First-principles data

compound & space group & system & functional & result \\
\hline
Nb3N2 & R-3m & +3% biaxial strain in the (0001) plane, other dimensions held & PBE & density of states within about 0.2 eV of the Fermi level 0.519 states/eV per atom; energy relative to the unstrained cell 38.24 meV/atom; mean in-plane stress, positive in tension 15.40 GPa \\
ZrAgZnC2 & I-4m2 & at 6 GPa & PBEsol & density of states within about 0.2 eV of the Fermi level 0.422 states/eV per atom \\